First-principles data

Compound  System  Functional  Remark  Elastic stiffness coefficient c44 (Voigt notation) [GPa]  Elastic stiffness coefficient c55 (Voigt notation) [GPa]  Elastic stiffness coefficient c66 (Voigt notation) [GPa]
polar Pca2₁ phase of ZrO₂ with 3.12 cat.% Ge and 3.12 cat.% Sn  zero external stress, one Zr₃₀GeSnO₆₄ SQS supercell, one domain, index 1 for the long axis and 3 for the polar axis, pointing along P relative to fluorite  r2SCAN  not checked against measurements  80  65  104
polar orthorhombic (Pca21) ZrO2 with Ho on 6.25% of the cation sites and compensating vacancies on 1.56% of the O sites  stress-free, one quasi-random Zr30Ho2O63 cell, single domain, axis 1 the long one and 3 along the polarization as counted from fluorite  r2SCAN  not checked against measurements  80  71  106